compound & method & remark & hopping barrier on the upper terrace [eV] & hopping barrier along the step's foot [eV] & barrier for descending the step by a hop, from its upper edge [eV] & Ehrlich-Schwoebel barrier by a hop (descent saddle less terrace saddle) [eV] & barrier for descending the step by exchange, from its upper edge [eV] & Ehrlich-Schwoebel barrier by exchange (descent saddle less terrace saddle) [eV] \\
\hline
single Ru adatom at a close-packed step on the Rh(100) surface & RPBE & the same calculation in r2SCAN+rVV10 missed its lab check on barriers; functionals disagree on its spin & 0.995 & 0.795 & 1.288 & 0.434 & 0.790 & -0.064 \\
a single Ir adatom at a close-packed step of Cu(100) & PBEsol & the same calculation in r2SCAN+rVV10 missed its lab check on barriers; the adatom is metastable, as it's lower once it enters or rearranges the surface & 1.208 & 0.599 & 2.048 & 0.831 & 0.466 & -0.751 \\